[GGA-PBEsol] Ru₂Al₃ intermetallic in I4/mmm, anti-site disordering, S_LRO = 0.50, versus 1 for the ordered crystal and 0 for random site occupancy (remark: a cell changed shape, which a film might not allow): typical distance from Ru to the nearest Ru = 2.73 Å, typical distance from Ru to the nearest Al = 2.50 Å, typical distance from Al to the nearest Al = 2.64 Å
[GGA-PBEsol] ruthenium silicide (RuSi) in Pm-3m, randomly distributed Ru vacancies, 2.8 defects per 100 lattice sites, i.e. 6% of the Ru sublattice: typical distance from Ru to the nearest Ru = 2.89 Å, typical distance from Ru to the nearest Si = 2.50 Å, typical distance from Si to the nearest Si = 2.88 Å